Simulation summary

transition-state theory on RPBE//r2SCAN+rVV10 run on otherwise H-covered Si(111), reaction Br* + H* → HBr(g) (recombinative desorption) at two neighbouring top atoms (Si-Br and Ge-H), 1.15 nm² cell (remark: r2SCAN+rVV10 missed its lab check on barriers; a state with two lone dangling bonds may have a lower, spin-polarized form; the products lie above the transition state; the saddle may be that of another motion) finished: log10[k(400 °C)/s⁻¹] = -3.8, log10[k(600 °C)/s⁻¹] = 0.3, log10[k(800 °C)/s⁻¹] = 2.9, log10[k(1000 °C)/s⁻¹] = 4.7